BaZnBi3 in Pmn21 by r2SCAN+rVV10 -> magnitude of the Zn quadrupole coupling constant 4.60 MHz, frequency of the uppermost Zn NQR line 1.38 MHz
C14H12N2O10Zn in P2_1/c by r2SCAN+rVV10 -> magnitude of the Zn quadrupole coupling constant 20.7 MHz, frequency of the uppermost Zn NQR line 6.05 MHz
Zr2Ga2Al in P4/mbm by r²SCAN -> magnitude of the Ga quadrupole coupling constant 20.8 MHz, frequency of the uppermost Ga NQR line 10.7 MHz, main component Vzz of the EFG tensor at Al -0.32 ×10²¹ V/m², EFG asymmetry (Al) 0.00, magnitude of the Al quadrupole coupling constant 1.13 MHz, frequency of the uppermost Al NQR line 0.338 MHz
HgZnS4C4N4 in I-4 by r²SCAN -> magnitude of the S quadrupole coupling constant 33.0 MHz, frequency of the uppermost S NQR line 17.9 MHz